With r2SCAN, we obtain for Hf₅Ge₂Si₃O₂₀ (I4₁/amd, No. 141) a bulk modulus of 230 GPa. With r²SCAN+rVV10, we obtain for KNdCl₄ (P4/mmm, No. 123) a bulk modulus of 35 GPa. Calculations on Zn2BeWN4 (I-4) with r2SCAN yield a bulk modulus of 174 GPa. With r2SCAN, we obtain for Pt3Sn2 (Cmcm) a bulk modulus of 158 GPa. Calculations on Co(H2PO2)Cl·H2O (Pbca) with r²SCAN+U+rVV10 yield a bulk modulus of 27 GPa. With r²SCAN+rVV10, we obtain for Zn₃Se₂S (Imm2, No. 44) a bulk modulus of 72 GPa. Calculations on Ti₂TaB₆ (R3̄m, No. 166) with r2SCAN yield a bulk modulus of 281 GPa. Calculations on KLaTeSe (R3m, No. 160) with r²SCAN+rVV10 yield a bulk modulus of 32 GPa. With r2SCAN, we obtain for OsTe₁₅O₄₈ (R3̄, No. 148) a bulk modulus of 112 GPa. Calculations on K₃SnBS₅ (Cm, No. 8) with r²SCAN+rVV10 yield a bulk modulus of 18 GPa. With r2SCAN, we obtain for LiZnAlS₃ (P2₁, No. 4) a bulk modulus of 58 GPa. Calculations on Pd₄Al₃Ge (R3, No. 146) with r2SCAN yield a bulk modulus of 161 GPa. With r²SCAN+U+rVV10, we obtain for CoPO₂Cl₃ (P2₁/c, No. 14) a bulk modulus of 19 GPa. Calculations on GeSiTe₃ (P3̄1m, No. 162) with r²SCAN+rVV10 yield a bulk modulus of 31 GPa. With r2SCAN, we obtain for Pd₂S (P3̄m1, No. 164) a bulk modulus of 142 GPa. Calculations on CsAgHfSe₂S (Pnma, No. 62) with r²SCAN+rVV10 yield a bulk modulus of 41 GPa.